r²SCAN run on Pt2 S3 Se1, Te incorporated on the S sublattice (Te_{S}) (site 1 of 3) in a sheet, doped with 16.7% tellurium (remark: doubtful) finished: electron affinity = 4.2 eV
GGA-PBEsol run on As2 Cd1 (P21/c, monoclinic), (100) face, t_film = 9.6 Å finished: electron affinity = 3.7 eV